{"compound": "P6322 CaTa4O11(10-12) on Fm-3m GeTe(110)", "method": "r²SCAN+rVV10", "work of separation [J/m²]": 0.83, "potential step due to the interface dipole [eV]": -0.55}
{"compound": "Bi2Ca4O", "space_group": "I4/mmm", "system": "free holes", "method": "r²SCAN with spin–orbit coupling", "remark": "The undoped crystal's own electrons and holes change the coefficient by 10 μV/K or more up to 10¹⁸ per cm³ at 900 K, and the second set's often at heavier doping and lower temperature too. Those values hang on the gap, and on giving electrons and holes the same relaxation time. r2SCAN usually makes a gap too narrow. HSE06 gives these bands a gap of 0.87 eV", "maximum S²σ/τ at 900 K [×10¹⁰ W/(m K² s)]": 20}
{"compound": "IrFe5", "space_group": "Cmmm", "method": "DFT (r2SCAN)", "iridium electric field gradient (Vzz) [×10²¹ V/m²]": -1.90, "EFG asymmetry parameter η at the Ir site": 0.61, "Ir NQCC (absolute value) [MHz]": 37.5, "highest nuclear quadrupole resonance frequency of iridium [MHz]": 19.8}
{"compound": "C4H4Li2O6", "space_group": "C2221", "method": "r²SCAN+rVV10", "lattice vibrational free energy at 1000 K [meV per atom]": -7}
{"compound": "amorphous HfO2", "system": "Cu on Hf's site, mean over sites", "method": "hybrid DFT (HSE06)", "remark": "this method failed its lab check; a learned potential made the glass", "transition level ε(2-/-) measured from the VBM [eV]": 1.50, "transition level ε(2-/-) measured down from the CBM [eV]": 4.12, "transition level ε(3-/2-) measured from the VBM [eV]": 3.65, "transition level ε(3-/2-) measured down from the CBM [eV]": 1.97}
{"compound": "RuLa2Ba", "space_group": "R-3m", "method": "DFT (r2SCAN)", "barium electric field gradient (Vzz) [×10²¹ V/m²]": -1.01, "Ba NQCC (absolute value) [MHz]": 5.79, "highest nuclear quadrupole resonance frequency of barium [MHz]": 2.89, "lanthanum electric field gradient (Vzz) [×10²¹ V/m²]": 3.77}
{"compound": "La3BO3N2", "space_group": "Pnma", "system": "O antisite on the N site, site 4c at 0.23 0.25 0.53, in the growth that favours it most", "method": "r²SCAN with HSE06 band edges", "remark": "further charges may be stable", "formation energy (charge +1, Fermi level at VBM) [eV]": -1.85, "formation energy (charge 0, Fermi level at VBM) [eV]": 0.28}
{"compound": "amorphous Si84La16 oxynitride with 79% N", "method": "r²SCAN+U with HSE06's shift", "remark": "a learned potential made the glass", "computed Tauc gap [eV]": 4.204, "refractive index at a wavelength of 633 nm": 2.041}
{"compound": "Rb8Br3Cl4", "space_group": "C2/m", "method": "r²SCAN+rVV10", "hole effective mass along the b axis [m_0]": 3.0, "hole effective mass along the a axis [m_0]": 3.0, "effective mass of holes along c* [m_0]": 5.3}
{"compound": "Sn5SrBa4O15", "space_group": "P4/mmm", "system": "mobile electrons", "method": "HSE06 with spin–orbit coupling", "thermopower at 300 K for a doping level of 1e+18 cm⁻³ [μV/K]": -296, "thermopower at 300 K for a doping level of 1e+19 cm⁻³ [μV/K]": -122, "thermopower at 300 K for a doping level of 1e+20 cm⁻³ [μV/K]": -25}
{"compound": "RhPt2Ge4", "space_group": "R-3m", "method": "DFT (r2SCAN)", "platinum electric field gradient (Vzz) [×10²¹ V/m²]": -12.6, "EFG asymmetry parameter η at the Pt site": 0.00}
{"compound": "AlZn2IrLa", "space_group": "Imm2", "method": "DFT (r2SCAN)", "Ir NQCC (absolute value) [MHz]": 232, "highest nuclear quadrupole resonance frequency of iridium [MHz]": 124}
{"compound": "Pt(111) on LiTaO3(11−20) (lithium niobate structure)", "method": "r²SCAN+rVV10 with HSE06 band edges", "Ec − EF at the interface [eV]": 2.04}
{"compound": "Y4CTe2", "space_group": "C2/m", "method": "r²SCAN+rVV10", "bare plasma frequency ωpl [eV]": 1.44, "rms Fermi velocity ⟨v_F²⟩^(1/2) [×10⁵ m/s]": 2.62, "bulk resistivity × electron mean free path [×10⁻¹⁶ Ω m²]": 66.1, "minimum unscreened plasma frequency [eV]": 1.13, "ħω_p (max) [eV]": 1.90, "product of resistivity and electron mean free path along the most favourable axis [×10⁻¹⁶ Ω m²]": 40.6}
{"compound": "amorphous Ti0.8Sc0.2O1.9 on Si", "method": "DFT (r2SCAN)", "remark": "a learned potential made the glass; this method failed its lab check", "mass density of the insulator [g/cm^3]": 3.449, "insulator's high-frequency relative permittivity ε∞": 4.668}
{"compound": "As2Te2Se", "space_group": "R-3m", "system": "electrons", "method": "r²SCAN with spin–orbit coupling", "remark": "The undoped crystal's own electrons and holes change the coefficient by 10 μV/K or more up to 10¹⁸ per cm³ at 600 K and up to 10¹⁹ at 900 K, and the second set's often at heavier doping and lower temperature too. Those values hang on the gap, and on giving electrons and holes the same relaxation time. r2SCAN usually makes a gap too narrow. HSE06 gives these bands a gap of 0.61 eV", "peak relaxation-time-normalized power factor at 300 K with S at least 100 μV K⁻¹ in absolute value [×10¹⁰ W/(m K² s)]": 8.4}